Relaxed structures from a DFT study of Al on Si's site next to N on C's site in SiC (P63mc)

They can include metastable forms and reference structures, such as a clean host or a free molecule. Learned potentials proposed many of the starting structures, and made any amorphous part.

A periodic cell (AlC79NSi79), relaxed in HSE06:
160
Lattice="-6.1457 10.6446 0 7.6821 -2.6612 -10.0564 -12.2914 -5.3223 0" pbc="T T T"
Si -4.611 -2.663 -10.055
Si -6.144 -0.003 -10.055
Si -3.072 -0.009 -10.052
C -6.147 -5.321 -8.168
C -3.076 -5.322 -8.168
C -7.683 -2.66 -8.17
C -4.611 -2.662 -8.169
C -1.538 -2.662 -8.17
C 1.536 -2.662 -8.173
C 4.609 -2.662 -8.171
C -9.215 0.001 -8.171
C -6.142 0.001 -8.17
C -3.073 -0.001 -8.169
C -0.002 0.003 -8.173
C 3.072 0 -8.172
C -10.753 2.662 -8.17
C -7.678 2.665 -8.173
C -4.595 2.671 -8.191
C -1.551 2.671 -8.191
C 1.532 2.664 -8.174
C -6.147 5.322 -8.171
C 0.001 5.324 -8.171
C -3.073 5.312 -8.101
Si -6.141 1.778 -7.55
Si -0.005 1.777 -7.55
Si -4.611 -6.209 -7.541
Si -6.147 -3.549 -7.539
Si -3.074 -3.548 -7.539
Si 0.003 -3.549 -7.544
Si -7.682 -0.886 -7.542
Si -4.609 -0.891 -7.536
Si -1.536 -0.889 -7.542
Si 1.536 -0.89 -7.544
Si 4.608 -0.89 -7.543
Si -9.217 1.775 -7.544
Si -3.073 1.774 -7.542
Si 3.069 1.773 -7.545
Si -7.682 4.44 -7.542
Si -4.603 4.446 -7.533
Si -1.544 4.447 -7.533
Si 1.535 4.44 -7.543
Si -3.073 7.085 -7.539
Si -0.002 7.097 -7.543
C -9.223 -3.548 -5.655
C -10.754 -0.886 -5.652
C -7.682 -0.886 -5.652
C -1.537 -0.887 -5.652
C 1.535 -0.886 -5.652
C -9.217 1.775 -5.652
C -6.142 1.777 -5.659
C -3.075 1.777 -5.655
C -0.006 1.776 -5.658
C -6.144 7.096 -5.652
C -7.682 -6.208 -5.646
C -6.146 -3.548 -5.645
C -3.075 -3.548 -5.645
C -4.609 -0.892 -5.643
C -12.292 1.774 -5.65
C -10.757 4.435 -5.647
C -7.686 4.438 -5.647
C -4.619 4.431 -5.64
C -1.529 4.431 -5.641
C -3.073 7.103 -5.643
Si -6.145 -5.322 -5.029
Si -7.687 -2.661 -5.032
Si -4.61 -2.666 -5.014
Si -1.532 -2.661 -5.031
Si -12.29 -0.001 -5.026
Si -9.218 0 -5.029
Si -6.145 0.002 -5.031
Si -3.072 0.002 -5.029
Si -0.001 0.001 -5.031
Si 3.071 0.001 -5.031
Si -10.755 2.659 -5.031
Si -7.68 2.662 -5.033
Si -4.61 2.663 -5.025
Si -1.537 2.663 -5.025
Si 1.533 2.662 -5.033
Si -9.221 5.323 -5.029
Si -6.147 5.323 -5.026
Si -3.073 5.322 -5.033
Si -4.608 7.985 -5.028
Si -1.537 7.983 -5.028
C -7.689 -2.663 -3.153
C -6.146 0.003 -3.152
C -3.072 0.003 -3.15
C -7.676 7.982 -3.152
C -9.217 -5.323 -3.143
C -10.759 -2.662 -3.146
C -4.61 -2.671 -3.108
C -12.291 0 -3.14
C -9.218 -0.001 -3.143
C 0 0 -3.144
C -13.826 2.66 -3.141
C -10.754 2.658 -3.144
C -7.681 2.66 -3.146
C -4.61 2.659 -3.141
C -1.538 2.66 -3.141
C -12.288 5.32 -3.129
C -9.222 5.321 -3.129
C -6.148 5.323 -3.139
C -3.074 5.321 -3.143
C -4.607 7.984 -3.142
Si -10.755 -4.435 -2.515
Si -7.685 -4.43 -2.519
Si -12.294 -1.776 -2.513
Si -9.223 -1.776 -2.513
Si -6.164 -1.766 -2.506
Si -3.054 -1.766 -2.505
Si -13.828 0.884 -2.514
Si -10.754 0.883 -2.513
Si -7.681 0.886 -2.513
Si -4.608 0.883 -2.513
Si -1.536 0.887 -2.51
Si -15.362 3.547 -2.514
Si -12.29 3.538 -2.516
Si -9.216 3.539 -2.517
Si -6.144 3.547 -2.513
Si -3.074 3.547 -2.513
Si -10.755 6.194 -2.522
Si -7.679 6.216 -2.517
Si -4.608 6.21 -2.514
Si -6.141 8.871 -2.512
C -6.218 -1.744 -0.654
N -10.755 6.109 -0.662
C -9.145 8.9 -0.653
C -10.745 -4.434 -0.623
C -12.296 -1.772 -0.621
C -9.237 -1.777 -0.622
C -13.829 0.887 -0.622
C -10.756 0.886 -0.621
C -7.69 0.899 -0.623
C -4.608 0.883 -0.623
C -1.527 0.898 -0.62
C -15.353 3.55 -0.622
C -12.283 3.547 -0.624
C -3.075 3.549 -0.621
C -9.225 3.551 -0.625
C -6.148 3.55 -0.622
C -13.802 6.215 -0.628
C -7.705 6.216 -0.626
C -4.614 6.211 -0.622
C -6.125 8.869 -0.621
Si -12.286 -5.322 -0.001
Si -10.762 -2.66 0.001
Si -7.688 -2.644 -0.004
Si -9.219 -0.002 -0.001
Si -6.154 -0.007 -0.008
Si -3.063 -0.007 -0.007
Si -16.892 2.663 0
Si -7.682 2.662 0
Si -4.61 2.656 -0.002
Si -1.537 2.664 0.001
Si -15.354 5.324 -0.001
Si -12.293 5.305 -0.009
Si -9.216 5.307 -0.009
Si -6.153 5.324 -0.002
Si -3.077 5.321 0
Al -10.755 7.997 -0.009
Si -7.675 8.002 -0.004

A periodic cell (AlC79NSi79), relaxed in DD-r2SCAN (15.1% exact exchange):
160
Lattice="-6.1389 10.6329 0 7.6736 -2.6582 -10.0476 -12.2778 -5.3164 0" pbc="T T T"
Si -3.077 -5.315 -10.046
Si -4.607 -2.66 -10.046
Si -6.138 -0.003 -10.045
Si -3.069 -0.009 -10.042
Si 6.138 0.003 -10.046
C -6.141 -5.315 -8.161
C -3.072 -5.316 -8.161
C -7.675 -2.657 -8.163
C -4.606 -2.659 -8.162
C -1.536 -2.659 -8.163
C 1.534 -2.659 -8.166
C 4.604 -2.659 -8.164
C -9.206 0.001 -8.164
C -6.135 0.001 -8.163
C -3.071 -0.001 -8.161
C -0.003 0.002 -8.165
C 3.068 0 -8.164
C -10.741 2.659 -8.163
C -7.67 2.662 -8.166
C -4.59 2.668 -8.184
C -1.55 2.668 -8.184
C 1.53 2.661 -8.167
C -6.141 5.317 -8.164
C 0.001 5.318 -8.164
C -3.07 5.306 -8.095
Si -4.606 -6.202 -7.534
Si -6.141 -3.545 -7.532
Si -3.071 -3.544 -7.532
Si 0.002 -3.545 -7.536
Si -7.675 -0.885 -7.534
Si -4.605 -0.89 -7.529
Si -1.534 -0.888 -7.534
Si 1.534 -0.89 -7.537
Si 4.602 -0.89 -7.536
Si -9.207 1.773 -7.537
Si -6.135 1.776 -7.543
Si -3.07 1.772 -7.536
Si -0.005 1.775 -7.543
Si 3.065 1.771 -7.538
Si -7.673 4.435 -7.535
Si -4.597 4.442 -7.527
Si -1.544 4.442 -7.527
Si 1.532 4.435 -7.536
Si -3.07 7.077 -7.532
Si -0.002 7.089 -7.536
C -6.136 1.775 -5.654
C -0.006 1.774 -5.653
C -7.674 -6.201 -5.641
C -9.213 -3.544 -5.65
C -6.14 -3.544 -5.64
C -3.072 -3.544 -5.64
C -10.743 -0.885 -5.646
C -7.674 -0.885 -5.647
C -4.605 -0.891 -5.637
C -1.536 -0.886 -5.647
C 1.533 -0.885 -5.646
C -12.279 1.772 -5.644
C -9.208 1.773 -5.647
C -3.072 1.775 -5.65
C -10.745 4.43 -5.642
C -7.678 4.433 -5.642
C -4.614 4.426 -5.635
C -1.528 4.426 -5.636
C -6.138 7.088 -5.647
C -3.07 7.095 -5.638
Si -6.139 -5.316 -5.024
Si -7.679 -2.658 -5.027
Si -4.605 -2.662 -5.009
Si -1.531 -2.658 -5.026
Si -9.208 0 -5.025
Si -6.139 0.002 -5.026
Si -3.069 0.002 -5.024
Si -0.001 0.001 -5.026
Si 3.067 0.001 -5.026
Si -10.744 2.656 -5.026
Si -7.673 2.659 -5.028
Si -4.606 2.66 -5.02
Si -1.536 2.66 -5.021
Si 1.531 2.66 -5.028
Si -9.212 5.318 -5.024
Si -6.14 5.317 -5.021
Si -3.07 5.316 -5.028
Si 0.001 5.315 -5.021
Si -4.603 7.976 -5.023
Si -1.536 7.974 -5.023
C -9.207 -5.317 -3.14
C -10.748 -2.659 -3.143
C -7.681 -2.66 -3.15
C -4.605 -2.669 -3.105
C -12.278 0 -3.137
C -9.209 -0.001 -3.14
C -6.14 0.003 -3.148
C -3.069 0.003 -3.147
C 0 0.001 -3.141
C -13.811 2.657 -3.138
C -10.742 2.655 -3.141
C -7.673 2.658 -3.143
C -4.605 2.656 -3.138
C -1.537 2.657 -3.139
C -12.274 5.315 -3.127
C -9.213 5.316 -3.127
C -6.142 5.317 -3.137
C -3.071 5.316 -3.14
C -7.668 7.973 -3.148
C -4.602 7.975 -3.139
Si -10.743 -4.43 -2.512
Si -7.676 -4.425 -2.516
Si -12.281 -1.773 -2.51
Si -9.213 -1.774 -2.511
Si -6.158 -1.764 -2.502
Si -3.051 -1.764 -2.501
Si -13.813 0.883 -2.511
Si -10.743 0.882 -2.51
Si -7.673 0.885 -2.51
Si -4.604 0.883 -2.51
Si -1.535 0.886 -2.508
Si -15.345 3.544 -2.511
Si -12.277 3.535 -2.513
Si -9.207 3.536 -2.514
Si -6.138 3.544 -2.511
Si -3.071 3.543 -2.51
Si -10.743 6.187 -2.52
Si -7.671 6.209 -2.515
Si -4.604 6.203 -2.511
Si -6.134 8.861 -2.51
C -6.211 -1.742 -0.653
N -10.743 6.103 -0.66
C -9.136 8.89 -0.652
C -10.734 -4.429 -0.622
C -12.282 -1.77 -0.62
C -9.227 -1.775 -0.621
C -13.814 0.887 -0.621
C -10.745 0.886 -0.62
C -7.682 0.898 -0.622
C -4.604 0.882 -0.623
C -1.526 0.897 -0.619
C -15.337 3.546 -0.621
C -12.27 3.544 -0.623
C -9.215 3.547 -0.624
C -6.142 3.546 -0.622
C -3.072 3.545 -0.62
C -13.787 6.208 -0.627
C -7.697 6.209 -0.625
C -4.61 6.204 -0.621
C -6.119 8.86 -0.621
Si -12.273 -5.316 -0.001
Si -7.679 -2.64 -0.004
Si -9.21 -0.002 0
Si -6.147 -0.007 -0.008
Si -3.06 -0.007 -0.007
Si -16.874 2.661 0
Si -7.674 2.659 0.001
Si -4.605 2.653 -0.001
Si -15.338 5.318 -0.001
Si -12.281 5.299 -0.008
Si -9.206 5.301 -0.008
Si -6.147 5.318 -0.001
Si -3.074 5.315 0.001
Al -10.743 7.988 -0.009
Si -7.668 7.994 -0.004

A periodic cell (AlC79NSi79), relaxed in r2SCAN:
160
Lattice="-6.1558 10.6621 0 7.6947 -2.6655 -10.0771 -12.3115 -5.3311 0" pbc="T T T"
Si -3.085 -5.329 -10.076
Si -4.619 -2.667 -10.075
Si -6.155 -0.003 -10.075
Si -3.077 -0.009 -10.072
Si 0 0.001 -10.076
Si 6.155 0.003 -10.076
Si 4.612 2.664 -10.076
C -6.157 -5.33 -8.185
C -3.081 -5.33 -8.185
C -7.696 -2.665 -8.187
C -4.619 -2.666 -8.186
C -1.541 -2.666 -8.187
C 1.539 -2.667 -8.19
C 4.616 -2.667 -8.188
C -9.231 0.001 -8.188
C -6.153 0.001 -8.187
C -3.079 -0.001 -8.185
C -0.002 0.002 -8.189
C 3.076 0 -8.188
C -10.771 2.667 -8.187
C -7.691 2.669 -8.19
C -4.603 2.675 -8.208
C -1.554 2.675 -8.208
C 1.534 2.669 -8.191
C -6.157 5.332 -8.188
C 0 5.333 -8.188
C -3.079 5.321 -8.119
Si -4.619 -6.219 -7.557
Si -6.158 -3.555 -7.554
Si -3.08 -3.554 -7.555
Si 0.002 -3.554 -7.559
Si -7.696 -0.887 -7.557
Si -4.617 -0.893 -7.552
Si -1.539 -0.89 -7.557
Si 1.538 -0.892 -7.56
Si 4.615 -0.892 -7.558
Si -9.233 1.778 -7.559
Si -6.152 1.781 -7.565
Si -3.079 1.777 -7.558
Si -0.005 1.78 -7.565
Si 3.074 1.776 -7.56
Si -7.694 4.447 -7.557
Si 1.536 4.447 -7.559
Si -3.079 7.096 -7.555
Si -0.002 7.108 -7.558
Si -4.61 4.454 -7.549
Si -1.548 4.455 -7.549
C -7.695 -6.218 -5.658
C -9.238 -3.554 -5.666
C -6.157 -3.553 -5.657
C -3.08 -3.553 -5.657
C -10.772 -0.887 -5.663
C -7.695 -0.888 -5.664
C -4.617 -0.893 -5.654
C -1.54 -0.888 -5.664
C 1.537 -0.887 -5.663
C -12.313 1.777 -5.661
C -9.233 1.778 -5.663
C -6.153 1.78 -5.67
C -3.08 1.78 -5.666
C -0.006 1.779 -5.669
C -10.775 4.443 -5.659
C -7.699 4.445 -5.659
C -4.627 4.438 -5.652
C -1.533 4.438 -5.652
C -6.155 7.108 -5.663
C -3.078 7.114 -5.654
Si -6.156 -5.33 -5.039
Si -7.7 -2.665 -5.042
Si -4.618 -2.67 -5.024
Si -1.535 -2.666 -5.041
Si -12.311 -0.001 -5.036
Si -9.233 0 -5.039
Si -6.156 0.002 -5.04
Si -3.077 0.002 -5.038
Si -0.001 0.001 -5.041
Si 3.076 0.001 -5.04
Si -10.773 2.663 -5.041
Si -7.694 2.666 -5.042
Si -4.618 2.667 -5.035
Si -1.54 2.667 -5.035
Si 1.535 2.667 -5.042
Si -9.237 5.332 -5.039
Si -6.157 5.332 -5.036
Si -3.079 5.331 -5.042
Si -4.615 7.998 -5.038
Si -1.54 7.996 -5.038
C -10.777 -2.667 -3.153
C -7.702 -2.668 -3.159
C -6.157 0.003 -3.158
C -3.078 0.003 -3.156
C 0 0.001 -3.15
C -7.694 2.665 -3.152
C -7.689 7.995 -3.158
C -9.233 -5.331 -3.149
C -4.618 -2.676 -3.115
C -12.311 0 -3.147
C -9.234 -0.001 -3.149
C -13.849 2.665 -3.147
C -10.772 2.662 -3.15
C -4.618 2.663 -3.147
C -1.541 2.664 -3.148
C -12.308 5.329 -3.136
C -9.238 5.33 -3.136
C -6.159 5.332 -3.146
C -3.079 5.33 -3.149
C -4.615 7.997 -3.148
Si -10.773 -4.442 -2.52
Si -7.698 -4.437 -2.524
Si -12.314 -1.778 -2.517
Si -9.239 -1.779 -2.518
Si -6.175 -1.769 -2.509
Si -3.059 -1.769 -2.508
Si -13.851 0.886 -2.518
Si -10.772 0.884 -2.518
Si -7.694 0.887 -2.518
Si -4.616 0.885 -2.518
Si -1.539 0.889 -2.515
Si -12.311 3.544 -2.52
Si -9.232 3.545 -2.522
Si -15.387 3.553 -2.518
Si -6.155 3.553 -2.518
Si -3.079 3.553 -2.517
Si -10.773 6.204 -2.529
Si -7.692 6.226 -2.522
Si -4.616 6.22 -2.519
Si -6.151 8.885 -2.517
C -6.228 -1.747 -0.655
N -10.773 6.121 -0.662
C -9.161 8.915 -0.654
C -10.763 -4.441 -0.624
C -12.316 -1.774 -0.622
C -9.252 -1.779 -0.623
C -13.852 0.889 -0.622
C -10.775 0.888 -0.622
C -7.703 0.901 -0.624
C -4.616 0.885 -0.625
C -1.53 0.899 -0.621
C -15.379 3.556 -0.623
C -12.303 3.553 -0.625
C -9.24 3.557 -0.626
C -6.158 3.556 -0.623
C -3.08 3.555 -0.622
C -13.826 6.225 -0.629
C -7.718 6.226 -0.627
C -4.622 6.221 -0.623
C -6.136 8.884 -0.623
Si -12.307 -5.33 -0.001
Si -7.7 -2.647 -0.004
Si -9.235 -0.002 0
Si -6.164 -0.007 -0.008
Si -3.068 -0.007 -0.007
Si -16.921 2.668 0.001
Si -4.618 2.66 -0.001
Si -15.381 5.333 0
Si -12.316 5.313 -0.007
Si -9.23 5.315 -0.007
Si -6.163 5.332 -0.001
Al -10.773 8.011 -0.008
Si -7.689 8.016 -0.004

A periodic cell (AlC159NSi159), relaxed in r2SCAN:
320
Lattice="-6.1558 -10.6621 10.0771 6.1558 10.6621 10.0771 -12.3115 5.3311 10.0771" pbc="T T T"
C -0.001 -0.001 1.888
Si -1.539 -0.894 2.517
Si -0.001 1.775 2.518
C -3.078 -3.555 4.416
C -1.539 -0.888 4.414
C -3.078 1.777 4.415
C 0 1.777 4.414
Si -3.08 -5.332 5.042
Si -1.538 -2.665 5.04
Si -3.077 -0.001 5.037
Si 0 -0.001 5.037
Si -4.617 2.665 5.039
Si -1.54 2.665 5.038
Si 1.537 2.666 5.037
C -3.08 -5.33 6.931
C -4.618 -2.665 6.928
C -1.54 -2.665 6.93
C -6.153 0 6.926
C -3.077 0 6.927
C 0.001 0 6.927
C -7.695 2.666 6.927
C -4.617 2.666 6.927
C -1.539 2.666 6.927
C 1.54 2.666 6.927
C -0.004 5.331 6.925
C 3.071 5.33 6.918
Si -4.618 -4.442 7.56
Si -6.156 -1.775 7.558
Si -3.078 -1.777 7.559
Si -7.69 0.889 7.56
Si -4.615 0.888 7.558
Si -1.538 0.888 7.557
Si -6.156 3.554 7.559
Si -3.078 3.555 7.557
Si -0.001 3.556 7.557
Si -1.542 6.22 7.557
Si 1.534 6.219 7.559
C -6.157 -7.107 9.453
C -7.698 -4.441 9.452
C -4.619 -4.442 9.454
C -6.163 -1.776 9.453
C -3.08 -1.777 9.455
C -7.676 0.887 9.454
C -4.61 0.889 9.453
C -1.536 0.889 9.453
C -9.227 3.567 9.454
C -6.153 3.556 9.453
C -3.075 3.555 9.453
C 0.007 3.555 9.452
C -4.619 6.22 9.455
C -1.546 6.219 9.453
C 1.519 6.218 9.453
C 3.07 8.897 9.453
Si -4.618 -7.997 10.077
Si -6.157 -5.33 10.077
Si -3.079 -5.33 10.078
Si -7.703 -2.664 10.076
Si -4.621 -2.665 10.077
Si -1.54 -2.665 10.078
Si -9.229 0.019 10.073
Si -6.148 0.002 10.078
Si -3.075 0.001 10.077
Si 0.001 0.001 10.077
Si -10.764 2.659 10.069
Si -7.693 2.667 10.075
Si -4.614 2.666 10.076
Si -1.535 2.666 10.076
Si -9.232 5.335 10.077
Si -6.157 5.332 10.078
Si -3.081 5.332 10.077
Si -0.008 5.333 10.077
Si 3.072 5.35 10.073
Si -1.541 7.996 10.077
Si 1.537 7.997 10.075
Si 4.607 7.99 10.069
C -10.787 -2.658 11.946
C -7.696 -7.996 11.965
C -4.618 -7.997 11.966
C -9.236 -5.33 11.964
C -6.158 -5.33 11.964
C -3.079 -5.331 11.967
C -7.699 -2.663 11.963
C -4.619 -2.665 11.965
C -1.539 -2.666 11.968
C -9.233 0 11.966
C -6.154 0 11.966
C -3.077 0 11.966
C 0.001 0.001 11.964
C -10.773 2.663 11.964
C -7.694 2.666 11.966
C -4.616 2.666 11.965
C -1.537 2.666 11.965
C -9.234 5.332 11.968
C -6.157 5.331 11.967
C -3.079 5.331 11.967
C -0.002 5.331 11.966
C 3.077 5.331 11.966
C -7.695 7.998 11.968
C -4.618 7.997 11.968
C -1.541 7.996 11.966
C 1.538 7.996 11.965
C 3.078 10.663 11.966
Si -9.233 -8.887 12.597
Si -7.696 -6.22 12.596
Si -4.619 -6.22 12.595
Si -9.238 -3.551 12.589
Si -6.158 -3.553 12.596
Si -3.08 -3.553 12.597
Si -10.781 -0.877 12.605
Si -7.697 -0.884 12.596
Si -4.616 -0.888 12.597
Si -1.538 -0.887 12.597
Si -12.312 1.764 12.599
Si -9.236 1.777 12.596
Si -6.156 1.777 12.596
Si -3.077 1.777 12.596
Si 0.002 1.778 12.595
Si -10.774 4.438 12.594
Si -7.696 4.442 12.596
Si -4.618 4.442 12.596
Si -1.539 4.443 12.597
Si 1.541 4.447 12.596
Si -9.234 7.108 12.598
Si -6.157 7.108 12.597
Si -3.079 7.109 12.598
Si 0 7.108 12.596
Si 3.08 7.108 12.596
Si -4.618 9.774 12.599
Si -1.538 9.773 12.596
Si 1.54 9.773 12.596
C -10.774 -6.22 14.491
C -7.697 -6.219 14.49
C -4.62 -6.22 14.489
C -12.312 -3.552 14.49
C -9.238 -3.553 14.485
C -6.158 -3.553 14.49
C -3.079 -3.554 14.49
C -13.859 -0.893 14.502
C -10.765 -0.894 14.502
C -7.694 -0.888 14.492
C -4.616 -0.888 14.492
C -1.538 -0.888 14.49
C -12.312 1.782 14.5
C -9.235 1.776 14.493
C -6.156 1.777 14.492
C -3.077 1.777 14.491
C 0.001 1.778 14.49
C -10.773 4.443 14.491
C -7.695 4.442 14.492
C -4.617 4.442 14.492
C -1.54 4.443 14.492
C 1.537 4.443 14.492
C -9.233 7.109 14.496
C -6.157 7.108 14.495
C -3.08 7.109 14.496
C -0.001 7.108 14.492
C -7.695 9.774 14.497
C -4.618 9.773 14.497
C -1.537 9.773 14.489
C 1.539 9.773 14.491
C 0 12.439 14.492
Si -12.313 -5.33 15.116
Si -9.236 -5.33 15.113
Si -6.158 -5.331 15.114
Si -3.083 -5.33 15.113
Si -13.852 -2.664 15.119
Si -10.773 -2.664 15.119
Si -7.697 -2.664 15.113
Si -4.618 -2.665 15.116
Si -1.54 -2.664 15.116
Si -12.312 -0.001 15.112
Si -9.233 -0.001 15.119
Si -6.155 0 15.115
Si -3.077 0 15.115
Si 0 0 15.115
Si -10.774 2.665 15.117
Si -7.696 2.663 15.115
Si -4.617 2.664 15.114
Si -1.538 2.665 15.115
Si 1.54 2.667 15.113
Si -9.235 5.329 15.114
Si -6.157 5.328 15.113
Si -3.079 5.33 15.115
Si -0.001 5.331 15.115
Si -7.694 7.997 15.115
Si -4.619 7.997 15.116
Si -1.538 7.998 15.115
Si 1.54 7.996 15.115
Si -6.156 10.658 15.13
Si -3.074 10.662 15.113
Si 0.002 10.661 15.115
C -12.313 -5.33 17.004
C -9.236 -5.33 17.002
C -13.851 -2.666 17.007
C -10.774 -2.667 17.007
C -7.697 -2.666 17.003
C -4.619 -2.666 17.004
C -1.54 -2.663 16.997
C -12.312 0 17.005
C -9.233 0.001 17.008
C -6.156 0 17.004
C -3.078 0.001 17.003
C 0 0.001 17.003
C -10.772 2.666 17.007
C -7.695 2.665 17.005
C -4.617 2.665 17.004
C -1.539 2.666 17.004
C 1.54 2.666 17.003
C -9.234 5.33 17.004
C -6.156 5.328 17.003
C -3.078 5.33 17.004
C -0.001 5.332 17.005
C -7.692 7.995 17.017
C -4.621 7.995 17.017
C -1.541 7.997 17.005
C -6.156 10.652 17.039
C -3.072 10.661 16.996
C -4.617 13.331 16.997
Si -13.851 -4.442 17.637
Si -10.774 -4.443 17.637
Si -15.39 -1.776 17.636
Si -12.312 -1.776 17.637
Si -9.235 -1.777 17.636
Si -6.157 -1.778 17.635
Si -3.079 -1.776 17.637
Si -13.851 0.889 17.636
Si -10.774 0.888 17.636
Si -7.695 0.887 17.637
Si -4.617 0.888 17.635
Si -1.539 0.887 17.635
Si -6.156 3.55 17.634
Si -12.312 3.554 17.636
Si -9.235 3.552 17.636
Si -3.078 3.552 17.634
Si 0 3.554 17.634
Si -10.773 6.219 17.634
Si -7.696 6.211 17.632
Si -4.617 6.211 17.632
Si -1.539 6.22 17.635
Si -9.237 8.892 17.631
Si -6.156 8.87 17.625
Si -3.075 8.892 17.631
Si -7.714 11.559 17.646
Si -4.598 11.56 17.646
Si -3.078 14.218 17.637
C -16.929 -4.442 19.53
C -13.849 -4.438 19.532
C -15.39 -1.776 19.532
C -12.312 -1.775 19.532
C -9.236 -1.777 19.531
C -6.16 -1.776 19.53
C -13.851 0.889 19.532
C -10.773 0.89 19.532
C -7.696 0.889 19.532
C -4.62 0.892 19.53
C -1.54 0.889 19.53
C -12.312 3.555 19.531
C -9.233 3.555 19.531
C -6.157 3.553 19.53
C -3.08 3.555 19.529
C -10.769 6.221 19.529
C -7.69 6.219 19.528
C -4.623 6.218 19.528
N -6.156 8.785 19.492
C -9.21 8.891 19.525
C -3.102 8.891 19.526
C -7.767 11.58 19.5
C -4.545 11.58 19.5
C -6.156 14.213 19.528
Si -7.7 7.979 20.147
Si -4.613 7.979 20.147
Al -6.156 10.676 20.146
Si -13.851 -2.663 20.155
Si -10.774 -2.665 20.155
Si -12.312 0.001 20.156
Si -9.235 0 20.155
Si -6.157 0 20.154
Si -3.081 0.003 20.154
Si -10.774 2.666 20.156
Si -7.696 2.664 20.155
Si -4.618 2.665 20.155
Si -1.538 2.665 20.154
Si -9.236 5.329 20.155
Si -6.157 5.322 20.158
Si -3.076 5.328 20.155
Si -10.765 7.998 20.153
Si -6.156 15.988 20.152
C -12.312 0 22.045
C -9.235 0 22.045
C -6.156 0 22.042
C -10.773 2.666 22.045
C -7.695 2.665 22.043
C -4.617 2.665 22.043
C -9.232 5.332 22.041
C -6.156 5.33 22.043
C -10.769 7.999 22.04
C -7.681 8.005 22.024
C -7.695 13.325 22.041
C -6.156 10.651 22.111
Si -13.851 -0.888 22.677
Si -12.312 1.775 22.679
Si -9.234 1.777 22.675
Si -6.156 1.776 22.674
Si -10.773 4.444 22.674
Si -7.695 4.441 22.675
Si -4.617 4.441 22.675
Si -9.23 7.111 22.666
Si -6.156 7.107 22.674
Si -7.687 9.785 22.683
C -12.312 1.772 24.577
C -9.233 1.777 24.568
C -10.772 4.444 24.566
C -7.695 4.442 24.568
C -9.23 7.11 24.562
Si -10.772 2.667 25.193
Si -7.695 2.665 25.194
Si -9.234 5.332 25.191
C -9.234 5.333 27.079
Si -12.312 3.552 27.712
Si -10.773 6.22 27.712
